Q: What does r²SCAN+rVV10 give for a free-standing β-Ga₂O₃ (100) slab (C2/m phase) with 6 cation layers (12.2 × 3.0 × 5.8 Å indexing cell, p(2×1), bare, 2 Mg_Ga with 1 V_O per 35 Å² cell, dopants away from both surfaces in the middle layers) (remark: not checked against measurements)?
A: The mean change on doping in the bond vectors of cation layer 1, counted from the surface, mean of both faces is 0.01 Å, the mean change on doping in the bond vectors of cation layer 2, counted from the surface, mean of both faces is 0.04 Å and the mean change on doping in the bond vectors of cation layer 3, counted from the surface, mean of both faces is 0.38 Å.

Task: estimate the r²SCAN+rVV10 result for a freestanding Hf₀.₅Zr₀.₅O₂ membrane with (001) faces and 6 cation layers, derived from the polar oIII polymorph (Pca2_1) (polar axis c, Hf and Zr in alternate planes, 1×2 cell, with 2 × (OH⁻ added on the positive face and H⁺ added on the negative face), doped with 2 N for O and 1 O vacancy per 53 Å² cell, dopants in the outermost cation layer at the polarization's positive face) (remark: not checked against measurements; includes a lasting rearrangement of the host).
Answer: mean change on doping in the bond vectors of cation layer 1, counted from the polarization's positive face 0.53 Å, mean change on doping in the bond vectors of cation layer 2, counted from the polarization's positive face 0.13 Å, mean change on doping in the bond vectors of cation layer 3, counted from the polarization's positive face 0.04 Å, mean change on doping in the bond vectors of cation layer 4, counted from the polarization's positive face 0.01 Å, mean change on doping in the bond vectors of cation layer 5, counted from the polarization's positive face 0.01 Å and mean change on doping in the bond vectors of cation layer 6, counted from the polarization's positive face 0.00 Å